r²SCAN+rVV10 run on Cu2 Sb1 Se3 in C2/m finished: colour CIELAB (L*) = 67, colour CIELAB (a*) = -1, colour CIELAB (b*) = -3, colour CIELAB (C*) = 3
r2SCAN run on Cu1 Rh4 Ta3 in Pmma finished: formation energy = -0.46 eV per atom
r²SCAN+rVV10 shifted to the HSE06 gap run on C19H15NOS2 in P21 finished: onset of direct absorption at 1 per μm = 4.13 eV, calculated onset above band gap = 0.08 eV, onset of direct absorption at 10 per μm = 4.83 eV, direct absorption at 589 nm = 0.00 per μm, efficiency of an ideal solar cell 0.5 μm thick by direct absorption = 0.0 %
r²SCAN+rVV10 run on Mo1 Sb1 in P4/nmm, 121Sb Mössbauer spectroscopy finished: isomer shift against InSb (Sb) = -2.28 mm/s, quadrupole coupling (Sb) = 6.44 mm/s, field gradient Vzz (Sb) = -14.7 ×10²¹ V/m², field gradient's asymmetry (Sb) = 0.00
r²SCAN+U run on Cr1 O8 S2 Sn1 in C2/m finished: electrons per atom (filled shells, S 3p) = 1.2, band centre from the valence band top (filled shells, S 3p) = -9.15 eV, electrons per atom (filled shells, O 2p) = 4.7, band centre from the valence band top (filled shells, O 2p) = -5.84 eV
r²SCAN+rVV10 run on Ba1 Nb2 O7 Tl2 in C2/m finished: hole mass (at 5° from a) = 0.92 m_e, hole mass (along b) = 1.2 m_e, hole mass (at 5° from the normal to the ab plane) = 1.4 m_e
r²SCAN+rVV10 run on Ca4 I1 Sb1 Te2 in I4/mmm finished: mean Bader charge (Ca) = 1.46 e, mean Bader charge (Sb) = -1.97 e, mean Bader charge (Te) = -1.50 e, mean Bader charge (I) = -0.88 e
r2SCAN run on At1 Cs1 F2 in R-3m (remark: elastically unstable) finished: elastic constant (C11) = 19.1 GPa, elastic constant (C12) = 10.5 GPa, elastic constant (C13) = 11.5 GPa, elastic constant (C33) = 17.8 GPa, elastic constant (C44) = -0.7 GPa, elastic constant (C14) = -0.2 GPa
r2SCAN run on Li7 Nb12 O24 in P-1 finished: log moment slope with log volume = 0.19, hydrostatic bulk modulus = 98.3 GPa
r2SCAN run on AgCrHfS4 in Cm finished: energy above hull = 27 meV/atom, cohesive energy = 4.68 eV/atom, density = 5.46 g/cm³, formation energy with spin-orbit coupling = -1.170 eV/atom
r2SCAN run on O12 Rb2 Ti1 W3 in C2 finished: cohesive energy with spin-orbit coupling = 6.04 eV/atom
r2SCAN run on Pt1 Rh1 Zn2 in Fm-3m finished: plasma frequency = 6.02 eV, rms Fermi velocity = 7.97 ×10⁵ m/s, resistivity times mean free path = 12.1 ×10⁻¹⁶ Ω m²
r2SCAN run on Mn3 N1 Ta3 in I41md finished: formation energy = -0.51 eV per atom
r2SCAN run on Au2 Ca2 Mg3 in C2/m finished: states at the Fermi level = 0.43 per eV per atom
r²SCAN+rVV10 run on Cs3 Te3 Ti1 in C2/m finished: electron mass (at 3° from [101]) = 0.72 m_e, electron mass (along b) = 0.85 m_e, electron mass (at 2° from [10−1]) = 3.1 m_e
GW (G0W0@r²SCAN) run on In2Al4O9 in P-3c1 finished: calculated band gap = 6.10 eV